DFT results

[HISS] monoclinic InGaZnO₄ (No. 10), interstitial gallium (Gaᵢ), ordered cations, spin moment of 0 μB in the +3 charge state and 1 μB in the +2 charge state, with the +3 state in a metastable geometry (remark: the same atoms are lower as another defect; one charge is never the lowest (negative U); such values missed their lab check): vertical photoionization energy (electron release from charge +2) = 1.99 eV, vertical emission energy if radiative (hole capture at charge +2) = 2.05 eV
[DFT (r2SCAN)] monoclinic HfO₂, molybdenum on the hafnium site (Mo_Hf), total magnetization (μB): 2 for q = -2, 1 for q = -3 (remark: one charge is never the lowest (negative U); one charge would lose its carrier to a band; such energies were too low in their lab check): vertical photoionization energy (electron release from charge -3) = 1.08 eV
[hybrid DFT (HSE06)] α-quartz SiO2 (P3221), Sn on Si's site next to a vacancy of O, net spin 0 μB at charge 0 and 1 μB at charge -1 (remark: such energies were too low in their lab check): vertical photoionization energy (electron release from charge -1) = 3.05 eV, vertical emission energy if radiative (hole capture at charge -1) = 4.77 eV
[DD-r2SCAN] β-Si3N4 (P63/m), Sn on Si's site, net spin 0 μB at charge 0 and 1 μB at charge -1 (remark: one charge is never the lowest (negative U); such values missed their lab check): vertical photoionization energy (electron release from charge -1) = 2.93 eV, vertical emission energy if radiative (hole capture at charge -1) = 4.02 eV